Simulation summary

According to MACE-MPA-0 (machine-learned potential), LiCu4BiO4 (C2) (-1% biaxial strain in the (001) plane) has a strain energy per atom of 0.492 meV atom⁻¹ and a half-trace of the in-plane stress tensor (compression negative) of -0.565 GPa. At the SevenNet-0+D3(BJ) (machine-learned potential) level, ZrRuN2 (R-3m) (+1.5% uniaxial strain along [11-20]) shows a strain energy per atom of 0.309 meV atom⁻¹ and a uniaxial tensile stress (negative in compression) of 0.746 GPa. At the CHGNet 0.3.0 (machine-learned potential) level, Hf4CN3 (C2/m) (+1.5% biaxial strain in the (001) plane) shows a strain energy per atom of 4.519 meV atom⁻¹ and a half-trace of the in-plane stress tensor (compression negative) of 3.945 GPa. According to SevenNet-l3i5 (machine-learned potential), HfMoSi (Pnma) (+4.5% biaxial strain in the (001) plane, other dimensions held) has a strain energy per atom of 64.12 meV atom⁻¹ and a half-trace of the in-plane stress tensor (compression negative) of 12.26 GPa. At the DFT (PBEsol) level, HfTiN2 (P-6m2) (-2% biaxial strain in the (10-10) plane) (remark: doubtful) shows a strain energy per atom of 17.50 meV atom⁻¹. At the Tersoff (force field) level, Ge5Si9 (Imm2) (+1.12% shear strain between [100] and [001]) shows a strain energy per atom of 0.564 meV atom⁻¹ and a shearing stress (τ) of 0.772 GPa. According to DFT (r2SCAN), rutile (titanium(IV) oxide) (+1% biaxial strain in the (001) plane) has a strain energy per atom of 2.424 meV atom⁻¹ and a half-trace of the in-plane stress tensor (compression negative) of 3.682 GPa. At the MACE-MPA-0+D3(BJ) (machine-learned potential) level, Tl2TaNbO6 (P4/mmm) (+2% uniaxial strain along [110]) shows a strain energy per atom of 3.610 meV atom⁻¹ and a uniaxial tensile stress (negative in compression) of 4.287 GPa. According to GFN1-xTB (tight binding), RuCo2Ni2Si10 (R-3m) (+2% biaxial strain in the (0001) plane) has a strain energy per atom of 6.502 meV atom⁻¹ and a half-trace of the in-plane stress tensor (compression negative) of 3.347 GPa. At the MACE-MPA-0 (machine-learned potential) level, Zn2HfSnO6 (R3) (-2% biaxial strain in the (0001) plane) shows a strain energy per atom of 9.614 meV atom⁻¹ and a half-trace of the in-plane stress tensor (compression negative) of -6.374 GPa. At the DFT (r2SCAN) level, Sn3GeTe3Se (R3m) (-1% biaxial strain in the (0001) plane) shows a strain energy per atom of 0.893 meV atom⁻¹ and a half-trace of the in-plane stress tensor (compression negative) of -0.443 GPa. According to DFT (PBE), ordered PbTe0.5S0.5 (P4/mmm) (+3.6% shear strain between [110] and [001]) has a strain energy per atom of 1.947 meV atom⁻¹ and a shearing stress (τ) of 0.550 GPa. At the PW91 level, KLaTi2O6 (Amm2) (-0.5% biaxial strain in the (001) plane) shows a strain energy per atom of 0.753 meV atom⁻¹ and a half-trace of the in-plane stress tensor (compression negative) of -1.909 GPa. According to PET-OMAD-S (machine-learned potential), tetragonal lead(II) titanate (-3% uniaxial strain along [100]) has a strain energy per atom of 4.288 meV atom⁻¹ and a uniaxial tensile stress (negative in compression) of -3.146 GPa. At the PBE+D3(BJ) level, Br2Cl3F3 (Cm) (-1.2% uniaxial strain along [010]) shows a strain energy per atom of 0.401 meV atom⁻¹ and a uniaxial tensile stress (negative in compression) of -0.173 GPa. At the Stillinger-Weber (force field) level, Cd3ZnSSe3 (Pm) (+2.4% biaxial strain in the (001) plane) shows a strain energy per atom of 10.42 meV atom⁻¹ and a half-trace of the in-plane stress tensor (compression negative) of 2.660 GPa.